DFT results

Zr3Ga4 (Cmcm) was studied in r²SCAN, where its bulk resistivity times mean free path along the axis where the product is largest equals 20.8 ×10⁻¹⁶ Ω m².
Within r²SCAN, Ba8Pt2AuIn (P2/m) is found to have a bulk resistivity times mean free path along the axis where the product is largest of 64.4 ×10⁻¹⁶ Ω m².
Within r²SCAN, Sr2Au4InSn3 (P-4m2) is found to have a bulk resistivity times mean free path along the axis where the product is largest of 21.9 ×10⁻¹⁶ Ω m².
Within r²SCAN, TaVW6 (P4/mmm) is found to have a bulk resistivity times mean free path along the axis where the product is largest of 11.2 ×10⁻¹⁶ Ω m².
Pd6AuZn2 (P42/mnm) was studied in r²SCAN, where its bulk resistivity times mean free path along the axis where the product is largest equals 24.1 ×10⁻¹⁶ Ω m².
Within r²SCAN, LaIr2Si (I4_1/amd) is found to have a bulk resistivity times mean free path along the axis where the product is largest of 46.4 ×10⁻¹⁶ Ω m².
Al2SiO (I-42d) was studied in r²SCAN, where its bulk resistivity times mean free path along the axis where the product is largest equals 172 ×10⁻¹⁶ Ω m².
Cu2CdMnS4 (I-42m) was studied in r²SCAN, where its bulk resistivity times mean free path along the axis where the product is largest equals 42.1 ×10⁻¹⁶ Ω m² and its spin polarization of the current equals 100 %.
Within r²SCAN, VFeP (P2_1/m) is found to have a bulk resistivity times mean free path along the axis where the product is largest of 132 ×10⁻¹⁶ Ω m².
Within r²SCAN, Pd7Cu3 (C2/m) is found to have a bulk resistivity times mean free path along the axis where the product is largest of 12.4 ×10⁻¹⁶ Ω m².
HfTi4Rh (C2/m) was studied in r²SCAN, where its bulk resistivity times mean free path along the axis where the product is largest equals 25.9 ×10⁻¹⁶ Ω m².
Within r²SCAN, Y5PdIn4 (P4/mmm) is found to have a bulk resistivity times mean free path along the axis where the product is largest of 33.3 ×10⁻¹⁶ Ω m².
BaAgBi2 (P4/nmm) was studied in r2SCAN+rVV10, where its bulk resistivity times mean free path along the axis where the product is largest equals 61.6 ×10⁻¹⁶ Ω m².
Within r²SCAN, La3RhIr (C2/m) is found to have a bulk resistivity times mean free path along the axis where the product is largest of 38.9 ×10⁻¹⁶ Ω m².
Ba3Ag3Al8 (Immm) was studied in r²SCAN, where its bulk resistivity times mean free path along the axis where the product is largest equals 34.1 ×10⁻¹⁶ Ω m².
YScRh (P-62m) was studied in r²SCAN, where its bulk resistivity times mean free path along the axis where the product is largest equals 22.0 ×10⁻¹⁶ Ω m².
Within r²SCAN, Ti3Ir3Ge2Si (P-62m) is found to have a bulk resistivity times mean free path along the axis where the product is largest of 29.3 ×10⁻¹⁶ Ω m².
Within r²SCAN, Y2Fe9Al8 (R-3m) is found to have a bulk resistivity times mean free path along the axis where the product is largest of 34.7 ×10⁻¹⁶ Ω m² and a spin polarization of the current of 64 %.
Within r²SCAN, ScNbZn17 (R3m) is found to have a bulk resistivity times mean free path along the axis where the product is largest of 24.6 ×10⁻¹⁶ Ω m².
Ni15PtZn4 (P4/mmm) was studied in r²SCAN, where its bulk resistivity times mean free path along the axis where the product is largest equals 16.9 ×10⁻¹⁶ Ω m² and its spin polarization of the current equals 49 %.
TiNbAuAl (Pmmm) was studied in r²SCAN, where its bulk resistivity times mean free path along the axis where the product is largest equals 19.3 ×10⁻¹⁶ Ω m².
CaScSn2 (Amm2) was studied in r²SCAN, where its bulk resistivity times mean free path along the axis where the product is largest equals 46.6 ×10⁻¹⁶ Ω m².
Within r²SCAN, SrPt3Al5 (Cmcm) is found to have a bulk resistivity times mean free path along the axis where the product is largest of 40.4 ×10⁻¹⁶ Ω m².
Ti2CuGa2 (P4/mbm) was studied in r²SCAN, where its bulk resistivity times mean free path along the axis where the product is largest equals 38.4 ×10⁻¹⁶ Ω m².